tetragonal Al2 Mn1 Ni1 (P4/mmm) by GGA-PBE => computed energy gap 0.00 eV
Hf3NbO8 (Pm-3m), +1.5% biaxial strain in the (001) plane by r²SCAN => atomic volume 10.8 Å³/atom